Simulation summary

formula, space group, system, method, result, lab value
tetragonal Ru2BiKO6, P4/mmm, -, GGA-PBE, density of electronic states g(E) within roughly 0.2 eV on either side of the Fermi level 0.523 states/eV per atom, -
trigonal Ru3Mo2, P-3m1, -, GGA-PBEsol, density of electronic states g(E) within roughly 0.2 eV on either side of the Fermi level 0.980 states/eV per atom, -
hexagonal Zn3LaSi2, P6/mmm, -, GGA-PBEsol, density of electronic states g(E) within roughly 0.2 eV on either side of the Fermi level 0.457 states/eV per atom, -
In2AuGaP4, Pmm2, -2.4% biaxial strain in the (100) plane, LDA, density of electronic states g(E) within roughly 0.2 eV on either side of the Fermi level 0.359 states/eV per atom, -
face-centered cubic Ta, -, -, WC, density of electronic states g(E) within roughly 0.2 eV on either side of the Fermi level 1.239 states/eV per atom; average band velocity magnitude at EF 5.572 10⁵ m/s, -
Zr2AsN2, I4/mmm, at 2 GPa, r²SCAN, density of electronic states g(E) within roughly 0.2 eV on either side of the Fermi level 0.224 states/eV per atom, -
triclinic Pt8MoHf, P-1, -, GGA-PBE, density of electronic states g(E) within roughly 0.2 eV on either side of the Fermi level 1.019 states/eV per atom, -
hexagonal NiPdGe, P6_3/mmc, -, LDA, density of electronic states g(E) within roughly 0.2 eV on either side of the Fermi level 0.601 states/eV per atom, -
Ni2As2S3Se3, R3, on the lattice of Ni2P2S3Se3, optB88-vdW, density of electronic states g(E) within roughly 0.2 eV on either side of the Fermi level 0.734 states/eV per atom, -
rhombohedral PtCo, R-3m, -, GGA-PBE, density of electronic states g(E) within roughly 0.2 eV on either side of the Fermi level 0.989 states/eV per atom; average band velocity magnitude at EF 4.127 10⁵ m/s; spin polarization P close to the Fermi level -62.84 %; maximum site-projected spin moment 1.869 μB, "PtCo (CuAuI type, P4/mmm): ordered moment 1.6 μB (for Co, atomically ordered)"
hexagonal Pd5Ni4Co, P-6m2, with the lattice vectors of CoNi4Cu5, GGA-PBE, density of electronic states g(E) within roughly 0.2 eV on either side of the Fermi level 1.366 states/eV per atom; spin polarization P close to the Fermi level -71.96 %; maximum site-projected spin moment 1.792 μB, -
Co3Ni4Cu3, P3m1, -1% biaxial strain in the (0001) plane, r²SCAN, density of electronic states g(E) within roughly 0.2 eV on either side of the Fermi level 0.719 states/eV per atom; spin polarization P close to the Fermi level -58.45 %; maximum site-projected spin moment 1.999 μB, -